First-principles data

| Crystal | Space group | Case | Functional | Remark | Result |
|---|---|---|---|---|---|
| D022 Al3Hf | I4/mmm | averaged over orientations, single crystal with fully diffuse surfaces, D022 structure | r²SCAN + a Boltzmann size-effect model | not checked against measurements; its bulk resistivity comes from a calculation that missed its lab check | resistivity of a 5 nm wide square wire at 295 K 38.6 μΩ-cm; resistivity of a 10 nm wide square wire at 295 K 23.9 μΩ-cm; resistivity of a 20 nm wide square wire at 295 K 16.4 μΩ-cm; resistivity of a 50 nm wide square wire at 295 K 12.0 μΩ-cm |
| (111)-cut slab of r-phase (R3) HfO2 with 5 cationic layers and vacuum on both sides | - | indexed on a 5.1 × 5.1 × 5.1 Å cell, in-plane lattice relaxed, with areas as cut, bare, faces named by its polarization as cut | r²SCAN on r²SCAN+rVV10 geometries | not checked against measurements | relative energy of the parent bulk polymorph, referenced to bulk monoclinic P21/c 203.7 meV per cation |
| gaseous BiOCl⁻ | - | doublet, anion of: chlorooxobismuth | ωB97X-D3(BJ) | - | Hirshfeld partial charge on bismuth 0.04 e; Hirshfeld partial charge on oxygen -0.59 e; Hirshfeld partial charge on chlorine -0.46 e; integrated spin density on the Bi atom (Hirshfeld partitioning) 0.72; integrated spin density on the O atom (Hirshfeld partitioning) 0.25; integrated spin density on the Cl atom (Hirshfeld partitioning) 0.03 |
| monoclinic gallium sesquioxide | - | As_O defect, 3-coordinate O site, mean O–Ga bond length 1.91 Å, spin-only moments 0 μB (charge +1) and 1 μB (charge 0), charge +1 in a higher-lying local minimum | HSE06 + one-dimensional multiphonon theory | a lower electronic state was found; one charge is never the lowest (negative U); one vibration describes it poorly; the host also self-traps holes; such values missed their lab check badly, and real capture can be far faster | hole capture cross section by direct multiphonon emission at room temperature for the defect in charge state 0 1.8e-22 cm²; hole capture cross section by direct multiphonon emission at 150 K for the defect in charge state 0 1e-22 cm²; hole capture cross section by direct multiphonon emission at 450 K for the defect in charge state 0 5.4e-22 cm²; Cp (300 K, direct multiphonon capture, defect charge q = 0 before capture) 1.1e-15 cm³/s; activation energy of the hole capture cross section near 300 K for charge state 0 0.05 eV |
| gas-phase dissociative electron attachment e⁻ + WF5(NHMe) → WF5⁻ + NHMe | - | - | B2GP-PLYP-D3(BJ)//ωB97X-D3(BJ) | not checked against measurements | thermochemical threshold Eth(0 K) 1.16 eV |
| HfZrO4 (hafnium zirconate) | Pc, No. 7 | C_O–H_i, polar orthorhombic phase, alternating Hf and Zr (001) planes, -1 charge state, 4-fold coordinated O site, C1 symmetry | r²SCAN | - | C–H bond length at the defect 1.097 Å; total spin magnetic moment 0 Bohr magnetons |
| the gas-phase dissociation CHFBr → CHBr + F | - | - | PBE0-D3(BJ)//ωB97X-D3(BJ) | not checked against measurements; a ground state's spin is unsure | dissociation energy at 0 K 5.04 eV |
| the gas-phase reaction [Sc(SiMe3)3]2 → 2 Sc(SiMe3)3 | - | - | PBE0-D3(BJ) | not checked against measurements | enthalpy of dissociation at 298 K 379.7 kJ mol⁻¹; entropy of reaction at 298 K and 1 bar 301 J/(mol K) |
| a-InGaZnO4 | - | Zn atom (neighbours O at 1.90, 1.90, 1.97 and 2.12 Å; nearest metal Zn at 2.78 Å; 4.67 Å from the defect) at an O vacancy (charge +1; the missing O was bonded to 2 Ga and 1 Zn; nearest metals Ga at 2.3 Å, Zn at 2.7 Å, Ga at 3.2 Å, Ga at 3.3 Å and Zn at 3.5 Å) | HSE06 on r²SCAN geometries | not checked against measurements; a learned potential made the glass; the isotropic part lacks core polarization; this form is never the stable one in HSE06 | A_iso(⁶⁷Zn) -11.8 MHz; principal value of A(⁶⁷Zn) with the smallest magnitude -10.9 MHz; principal value of A(⁶⁷Zn) with the second-largest magnitude -11.2 MHz; principal ⁶⁷Zn HFCC (largest in magnitude) -13.2 MHz |
| amorphous phase of In-Ga-Zn-O with 2:1:3 cation stoichiometry | - | Zn atom (bonded to 4 O; 2.70 Å from the defect) at an O vacancy holding one H (charge -1; as H on metal; the missing O was bonded to 1 In, 2 Ga and 1 Zn; nearest metals Ga at 1.3 Å, In at 1.7 Å, Zn at 2.7 Å, Ga at 3.1 Å and Zn at 3.3 Å) | HSE06 on r²SCAN geometries | such values missed their lab check; a learned potential made the glass; metals trap two of the electrons, and in HSE06 such forms are almost never as stable as charge +1 | C_Q(⁶⁷Zn) 30.3 MHz |
| gaseous Rh(hfac)(cod) | - | name: (1,5-cyclooctadiene)(hexafluoroacetylacetonato)rhodium | binary-encounter-Bethe (BEB) theory on Hartree-Fock orbitals with an ωB97M-V threshold | not checked against measurements; Hartree-Fock's electronic state may differ from DFT's | 8 eV total electron ionisation (EI) cross-section 0.0405 Å²; 10 eV total electron ionisation (EI) cross-section 0.405 Å²; 12 eV total electron ionisation (EI) cross-section 1.38 Å²; 15 eV total electron ionisation (EI) cross-section 3.84 Å²; 20 eV total electron ionisation (EI) cross-section 9.78 Å²; 30 eV total electron ionisation (EI) cross-section 21.4 Å² |
| AlN(0001) with 75% of the surface Al atoms bearing NH2 and 25% bearing NH3 | - | acetic acid adsorbed, A = 1.00 nm², P = 10 Pa | transition-state theory on rev-vdW-DF2//r²SCAN+rVV10 | not checked against measurements; the polar slab has an unscreened field | log10(θ) at adsorption-desorption equilibrium for the intact molecule, 250 °C, reactions ignored -7.6 |
| Al(CH3CH(CH2)CH3)2(acetylacetonate) adsorbed on RhAl(110) with mixed Al–Rh termination | - | acac: acetylacetonate | detailed balance with unit sticking on r²SCAN+rVV10//rev-vdW-DF2 | the same calculation in rev-vdW-DF2 missed its lab check on binding energies | log10 of the thermal desorption rate constant k_des in s⁻¹ at 200 °C -1.4; log10 of the thermal desorption rate constant k_des in s⁻¹ at 300 °C 2.7; log10 of the thermal desorption rate constant k_des in s⁻¹ at 400 °C 5.4 |
| Ru (elemental ruthenium) | P63/mmc, No. 194 | substitutional In solute on the Ru site at the (0001) deformation fault (I2) | r²SCAN | not checked against measurements; the reference site may not be converged | E_seg at the site nearest the fault plane, negative for binding -0.831 eV |
| reaction HF + SiH(GeH3)(SiH3)2 → SiF(GeH3)(SiH3)2 + H2 in aqueous solution | - | pure water as a continuum only, non-dissociated solutes at 1 mol/L | DLPNO-CCSD(T)/CBS//B3LYP-D4 plus ωB97M-V/SMD solvation | checked against only a few measurements; the continuum hydrates HF too weakly | ΔG at 25 °C -64.0 kJ mol⁻¹ |
| gaseous Si(CH2Ph)F3 | - | name: (benzyl)trifluorosilane | B2GP-PLYP-D3(BJ)//ωB97X-D3(BJ) | not checked against measurements; the ion is at best metastable | VDE of the anion 1.43 eV |
| bixbyite In2O3 | Ia-3 | Zn on In's site, charge +1, spin 1, on the In site with 6 O at a mean 2.19 Å, about C2 symmetry, nucleus: In with 6 O at 2.12 to 2.27 Å, 2.27 Å from the atom with the most spin, mean of 2 alike | DD-PBE0 on HSE06 geometries | a lower, rearranged state exists; the isotropic part lacks core polarization | isotropic hyperfine coupling constant a_iso for ¹¹⁵In -26.1 MHz; anisotropic ¹¹⁵In hyperfine interaction constant b (A∥ = a + 2b) -1.04 MHz |
| gas-phase reaction Al(acnac)3 → Al(acnac)2 + acnac | - | acnac: 4-methylamino-3-penten-2-onato | a collision-limit estimate on ωB97M-V//PBE0-D3(BJ) | not checked against measurements; the program warned about an electronic state | log10 k∞ (s⁻¹), upper bound, 200 °C -25.8; log10 k∞ (s⁻¹), upper bound, 300 °C -17.4; log10 k∞ (s⁻¹), upper bound, 400 °C -11.6 |
| ZrO2 (zirconium(IV) oxide) | P42/nmc, No. 137 | Co_i defect, dopant-favourable growth limit, μ_Co − μ_Co(elemental) = 0 eV | r²SCAN with HSE06 band edges | a lower state may be missing; not checked against measurements | formation energy at the VBM for charge state +5 -9.38 eV; formation energy at the VBM for charge state +3 -6.23 eV; formation energy at the VBM for charge state +2 -3.65 eV; formation energy at the VBM for charge state +1 -0.57 eV; formation energy at the VBM for charge state 0 4.33 eV; formation energy at the VBM for charge state -1 9.49 eV |
| electron-impact ion-pair formation from gas-phase CHF2CF2 giving CHF2CF⁺ and F⁻ | - | parent molecule: 1,1,2,2-tetrafluoroethyl radical | ωB97M-V//ωB97X-D3(BJ) | not checked against measurements | thermochemical threshold Eth(0 K) 11.38 eV |
| Si2N2O (disilicon dinitride oxide) | Cmc21, No. 36 | N_O–V_O, charge +1, Cs symmetry, atom: the defect's N, with 2 Si as neighbours | r²SCAN | the structure may be metastable in r2SCAN | ∠(Si–N–Si) 144 degrees |
| GaAs (gallium monoarsenide) | F-43m, No. 216 | Mg_Ga at the Ga core of the 30° Shockley partial dislocation, Burgers vector 1/6⟨112⟩, line along ⟨110⟩, glide plane (111), core structure: glide set, with its core atoms paired along the line, one defect per 16.0 Å of line | HSE06 on r²SCAN geometries | the same calculation in r2SCAN missed its lab check in Si; includes the potential of a charged line, which depends on the cell | Eb to the dislocation (Eb > 0 attractive), EF − E_VBM = 0.42 eV 0.72 eV; Eb to the dislocation (Eb > 0 attractive), EF − E_VBM = 1.27 eV 0.22 eV |
| a regular O atom near the interface of amorphous SiO2 on amorphous InGaZnO4 (model 2) | - | 1.3 Å into the amorphous InGaZnO4 from interface 2, total charge +1, reaction: O-H → H on another O, sought towards the channel's middle | r²SCAN | one path at one site in one model; only H's modes are counted; not checked against measurements | zero-point energy contribution to the forward reaction barrier for hydrogen (¹H) -0.146 eV; ΔE_ZPE‡ (forward, D) -0.104 eV; ΔZPE‡_rev (H) -0.145 eV; ZPE correction to the reverse activation energy (D) -0.102 eV; reaction-energy shift from zero-point motion for ¹H -0.002 eV; zero-point vibrational energy (ZPVE) correction to the energy of reaction, deuterium case -0.001 eV |
| crystalline SiGe (F-43m) containing 6.25 B_Ge impurities per hundred Ge sites (1.5×10²¹ cm⁻³) | - | ordered alloy phase, periodic dopants in the neutral charge state, undoped r2SCAN lattice vectors, spin-orbit effects omitted | r²SCAN | not checked against measurements | doped-to-undoped band velocity ratio at the Fermi surface, corrected for supercell band folding 0.98; unfolded-band spectral weight at kF 97 %; projection of the band onto B atoms at the Fermi surface 2.6 %; fraction of the band on the replaced host atom prior to doping, at the Fermi surface 3.7 % |
| activated complex through which IrF6 and BH3 exchange ligands in the gas phase to form IrHF5 and BH2F | - | quartet path, step 2 of 2 | ωB97X-D3(BJ) | - | imaginary frequency magnitude 710 1/cm; F···B separation in the additional bonding contact between the reactants 1.60 Å; F-B MBO (additional reactant–reactant bond) 0.57; sum of Hirshfeld atomic charges Σq over the fragment from reactant 1 -0.05 e; fragment spin population of reactant 1 2.28 |
| t-phase ZrO2 (P42/nmc) with 3.12% Ca (cation-site basis) and 1.56% compensating O vacancies (O-site basis) | - | on a (001) polar-phase template at -1% epitaxial strain, in its own energetically favored orientation, one Zr31CaO63 quasirandom configuration | r²SCAN | the same calculation in r2SCAN+rVV10 missed its lab check | energy relative to the polar orthorhombic Pca2_1 film 18.9 meV per formula unit |
| vacancy-compensated Ca-doped HfO2 (monoclinic, P21/c) with 3.12% Ca on cation sites and 1.56% vacancies on O sites | - | on a (111) polar-phase template at +2% epitaxial strain, in its own energetically favored orientation, one Hf31CaO63 quasirandom configuration | r²SCAN+rVV10 | - | effective CN of Ca 5.9; mean bond length around Ca 2.273 Å; effective CN of Hf 6.6; mean bond length around Hf 2.121 Å; effective CN of O 3.4; mean bond length around O 2.121 Å |
| ZnCl2 + PH3 dissociation channel of the isolated ZnCl2(PH3) molecule | - | - | r²SCAN-D4//ωB97X-D3(BJ) | not checked against measurements | dissociation energy at 0 K 0.46 eV |
| InCl2 + SiCl3 dissociation channel of the isolated In(SiCl3)Cl2 molecule | - | - | ωB97M-V//ωB97X-D3(BJ) | not checked against measurements | dissociation energy at 0 K 2.57 eV |
| bare W(110) surface | - | reaction Mo(PhEt)2 → C16H19Mo* + H* (by C-H scission; Mo(PhEt)2 = bis(ethylbenzene)molybdenum) at a full inhibitor layer of trimethoxy(propyl)silane (bound by Si(nPr)(OMe)3 → SiC5H13O2* + CH2O* + ½ H2; 2.0 per nm²), surface cell area 1.48 nm² | optB88-vdW//r²SCAN+rVV10 | not checked against measurements; the inhibitors move aside, over an unknown barrier | apparent barrier (transition state vs. separated reactants) 1.35 eV; activation energy from the adsorbed state 2.43 eV; shift of the transition-state energy by the inhibitor, inhibited less uninhibited surface, each at its best site 4.24 eV; ΔEr for forming the adsorbed products from the non-interacting reactants 0.72 eV |
| gas-phase reaction CH3CHCCCH2 → CH3CCCCH + H2 | - | - | rev-vdW-DF2//PBE0-D3(BJ) | not checked against measurements | molar enthalpy of reaction at 298 K 137.0 kJ mol⁻¹ |
| free pair of neutral manganese and antimony atoms | - | CM-frame energies, classical scattering off the repulsive wall of the lowest electronic state found | scalar-relativistic MP2 | not checked against measurements | diffusion cross-section Q⁽¹⁾ at E = 100 eV 4.52 Å²; diffusion cross-section Q⁽¹⁾ at E = 300 eV 2.82 Å² |